Computed values

r²SCAN+rVV10 gives AgZrCl₅ (space group C2/c) a m_h* (DOS) of 9.8 m₀, an effective DOS N_v (T = 300 K) of 7.7e+20 cm^-3 and a VB1–VB2 splitting of 0.06 eV. r²SCAN+rVV10 gives P2S3 (space group P21/c) a m_h* (DOS) of 3.5 m₀, an effective DOS N_v (T = 300 K) of 1.7e+20 cm^-3 and a VB1–VB2 splitting of 0.00 eV. r²SCAN+rVV10 gives YSI (space group Pmmn) a m_h* (DOS) of 1.8 m₀, an effective DOS N_v (T = 300 K) of 6.1e+19 cm^-3 and a VB1–VB2 splitting of 0.00 eV. r²SCAN+rVV10 gives MgPbAt₄ (space group C2/m) a m_h* (DOS) of 0.94 m₀, an effective DOS N_v (T = 300 K) of 2.3e+19 cm^-3 and a VB1–VB2 splitting of 0.46 eV. r²SCAN+rVV10 gives leiteite ZnAs₂O₄ a m_h* (DOS) of 6.6 m₀, an effective DOS N_v (T = 300 K) of 4.3e+20 cm^-3 and a VB1–VB2 splitting of 0.00 eV. r²SCAN+rVV10 predicts that Sb₃AsTe₆ (space group P2₁/m) has a m_h* (DOS) of 2.4 m₀, an effective DOS N_v (T = 300 K) of 9.4e+19 cm^-3 and a VB1–VB2 splitting of 0.04 eV. r²SCAN+rVV10 gives C8H10Cd2N4O10S (space group P-1) a m_h* (DOS) of 12 m₀, an effective DOS N_v (T = 300 K) of 1e+21 cm^-3 and a VB1–VB2 splitting of 0.00 eV. r²SCAN+rVV10 predicts that C₂₀H₂₆O₁₆Zn₂ (space group P1̄) has a m_h* (DOS) of 6.4 m₀, an effective DOS N_v (T = 300 K) of 4e+20 cm^-3 and a VB1–VB2 splitting of 0.29 eV. r²SCAN+rVV10 gives ThIBr₃ (space group C2/m) a m_h* (DOS) of 1.9 m₀, an effective DOS N_v (T = 300 K) of 6.5e+19 cm^-3 and a VB1–VB2 splitting of 0.10 eV. r²SCAN+rVV10 gives RuOCl2 (space group Immm) a m_h* (DOS) of 6.9 m₀, an effective DOS N_v (T = 300 K) of 4.6e+20 cm^-3 and an energy separation to the next valence band of the same spin of 0.00 eV. r²SCAN+rVV10 predicts that NdBr₂Cl (space group Cmcm) has a m_h* (DOS) of 2.0 m₀, an effective DOS N_v (T = 300 K) of 6.9e+19 cm^-3 and a VB1–VB2 splitting of 0.12 eV. r²SCAN+rVV10 gives Ba3Zr2S7 (space group Cmmm) a m_h* (DOS) of 5.1 m₀, an effective DOS N_v (T = 300 K) of 2.9e+20 cm^-3 and a VB1–VB2 splitting of 0.14 eV. r²SCAN+rVV10 predicts that C15H10O6Zn (space group P2/c) has a m_h* (DOS) of 5.1 m₀, an effective DOS N_v (T = 300 K) of 2.9e+20 cm^-3 and a VB1–VB2 splitting of 0.00 eV. r²SCAN+rVV10 gives NpHfS₄ (space group C2/m) a m_h* (DOS) of 9.7 m₀, an effective DOS N_v (T = 300 K) of 7.5e+20 cm^-3 and an energy separation to the next valence band of the same spin of 0.01 eV. r²SCAN+rVV10 predicts that C₆H₁₈CoHgN₄S₅Sb₂ (space group P1̄) has a m_h* (DOS) of 10 m₀, an effective DOS N_v (T = 300 K) of 8e+20 cm^-3 and an energy separation to the next valence band of the same spin of 0.06 eV. r²SCAN+rVV10 predicts that PdGeO₄ (space group C2/m) has a m_h* (DOS) of 4.2 m₀, an effective DOS N_v (T = 300 K) of 2.1e+20 cm^-3 and a VB1–VB2 splitting of 0.38 eV. r²SCAN+rVV10 gives SnSe₅ (space group C2/m) a m_h* (DOS) of 1.4 m₀, an effective DOS N_v (T = 300 K) of 4.2e+19 cm^-3 and a VB1–VB2 splitting of 0.16 eV. r²SCAN+rVV10 predicts that C₉H₄Ag₂N₂O₃ (space group C2/c) has a m_h* (DOS) of 2.9 m₀, an effective DOS N_v (T = 300 K) of 1.2e+20 cm^-3 and a VB1–VB2 splitting of 0.20 eV. r²SCAN+rVV10 gives BiS₂ (space group P2₁) a m_h* (DOS) of 1.8 m₀, an effective DOS N_v (T = 300 K) of 6.3e+19 cm^-3 and a VB1–VB2 splitting of 0.16 eV. r²SCAN+rVV10 predicts that PdAsS (space group Pbcn) has a m_h* (DOS) of 4.2 m₀, an effective DOS N_v (T = 300 K) of 2.1e+20 cm^-3 and a VB1–VB2 splitting of 0.00 eV. r²SCAN+rVV10 gives LiGa(NH₂)₄ (space group P2₁) a m_h* (DOS) of 3.0 m₀, an effective DOS N_v (T = 300 K) of 1.3e+20 cm^-3 and a VB1–VB2 splitting of 0.18 eV. r²SCAN+rVV10 gives Ta₂VS₆ (space group Cm) a m_h* (DOS) of 7.6 m₀, an effective DOS N_v (T = 300 K) of 5.3e+20 cm^-3 and an energy separation to the next valence band of the same spin of 0.00 eV. r²SCAN+rVV10 predicts that struvite-type TlMgAsO₄·6H₂O has a m_h* (DOS) of 13 m₀, an effective DOS N_v (T = 300 K) of 1.2e+21 cm^-3 and a VB1–VB2 splitting of 0.00 eV. r²SCAN+rVV10 predicts that alpha-ZrNBr has a m_h* (DOS) of 1.3 m₀, an effective DOS N_v (T = 300 K) of 3.7e+19 cm^-3 and a VB1–VB2 splitting of 0.50 eV. r²SCAN+U+rVV10 predicts that BiMnO₂Cl (space group P2₁/m) has a m_h* (DOS) of 11 m₀, an effective DOS N_v (T = 300 K) of 8.7e+20 cm^-3 and an energy separation to the next valence band of the same spin of 0.13 eV. r²SCAN+rVV10 predicts that CuC₂S₂O₆F₆ (space group P1̄) has a m_h* (DOS) of 8.6 m₀, an effective DOS N_v (T = 300 K) of 6.3e+20 cm^-3 and an energy separation to the next valence band of the same spin of 0.54 eV. r²SCAN+rVV10 predicts that Al₂Si₂O₅(OH)₄ (space group Cc) has a m_h* (DOS) of 20 m₀, an effective DOS N_v (T = 300 K) of 2.2e+21 cm^-3 and a VB1–VB2 splitting of 0.00 eV. r²SCAN+rVV10 predicts that LiHI (space group Immm) has a m_h* (DOS) of 4.2 m₀, an effective DOS N_v (T = 300 K) of 2.2e+20 cm^-3 and a VB1–VB2 splitting of 0.25 eV. r²SCAN+rVV10 predicts that Cd2At3Br (space group Pmm2) has a m_h* (DOS) of 2.6 m₀, an effective DOS N_v (T = 300 K) of 1.1e+20 cm^-3 and a VB1–VB2 splitting of 0.07 eV. r²SCAN+rVV10 predicts that LuSeBr (space group Pmmn) has a m_h* (DOS) of 1.6 m₀, an effective DOS N_v (T = 300 K) of 4.8e+19 cm^-3 and a VB1–VB2 splitting of 0.11 eV. r²SCAN+rVV10 predicts that ordered AuSe₀.₅S₀.₅ (space group Cm) has a m_h* (DOS) of 1.0 m₀, an effective DOS N_v (T = 300 K) of 2.7e+19 cm^-3 and a VB1–VB2 splitting of 0.59 eV. r²SCAN+rVV10 gives PbBiS₂Br (space group P2₁/m) a m_h* (DOS) of 2.6 m₀, an effective DOS N_v (T = 300 K) of 1e+20 cm^-3 and a VB1–VB2 splitting of 0.00 eV.